Calculations on Al at the (21-31) twin boundary in hcp Ru (X_Ru substitutional at the GB, distance to GB plane 0.2 Å, one X atom per 0.93 nm²) with DFT (r2SCAN) (remark: this method missed its lab check) yield a dopant or impurity segregation energy, bulk Ru substitutional site as zero (negative if trapped) of -0.47 eV.
With DFT (r2SCAN), we obtain for Co at the Ru(0001)/TiN(111) coincidence interface with N-terminated TiN (Γ = 1/1.01 atoms/nm², 16:13 interface supercell, twisted by 13.9°, TiN lattice strained 0.3% and 0.3%) (remark: not checked against measurements; an idealized interface, with no sites tried inside the TiN) an energy change on moving the solute from a substitutional site in bulk Ru to the most stable segregation site of -0.58 eV.